{"formula": "orthorhombic Cr2VO6", "sg": "Pna21, No. 33", "case": "transition: Curie", "xc": "r²SCAN+U linear response, Monte Carlo", "TC from linear-response Jij [K]": 401}
{"formula": "LaMnGa3", "sg": "I-4m2", "case": "transition: Curie", "xc": "r²SCAN linear response, Monte Carlo", "TC from linear-response Jij [K]": 705}
{"formula": "inverse Heusler Fe2RhSi", "case": "transition: Curie", "xc": "PBE linear response, Monte Carlo", "TC from linear-response Jij [K]": 1016}
{"formula": "TiVF6", "sg": "P312", "case": "transition: Curie", "xc": "r²SCAN linear response, Monte Carlo", "TC from linear-response Jij [K]": 94}
{"formula": "Mn2FeSbO6", "sg": "R3", "case": "transition: Curie", "xc": "r²SCAN linear response, Monte Carlo", "TC from linear-response Jij [K]": 394}
{"formula": "low-temperature phase MnBi", "sg": "P63/mmc", "case": "transition: Curie", "xc": "r²SCAN linear response, Monte Carlo", "TC from linear-response Jij [K]": 675, "experiment": "Curie temperature 630 K (hexagonal)"}
{"formula": "FeCoRuGe", "sg": "F-43m", "case": "transition: Curie", "xc": "r²SCAN linear response, Monte Carlo", "TC from linear-response Jij [K]": 1213}
{"formula": "rhombohedral NiF3", "sg": "R-3, No. 148", "case": "transition: Curie", "xc": "r²SCAN linear response, Monte Carlo", "TC from linear-response Jij [K]": 71}